Calculated properties

Calculations on a surface Hf atom (bonded to 6 O, and to O of the adsorbate; 3.1 Å below the adsorbate-free surface's top heavy atom) beside the adsorbed product of the step O-H* + AlMe2(OiPr) → O-AlMe(OiPr)* + CH4 on amorphous HfO2 surface with OH at an areal density of 6.7 nm⁻² (θ = 0.84 nm⁻²) with r2SCAN ΔSCF on r2SCAN+rVV10 geometries (remark: its lab check passed, but had no case like this; one small patch, and a learned potential made the glass; its calibration, in a metal, may not carry over; the product may have lower forms; less sure for a transition metal in a compound) yield a BE(Hf 4f7/2) relative to E_vac of the surface prior to adsorption (single-line experimental calibration) of 21.09 eV.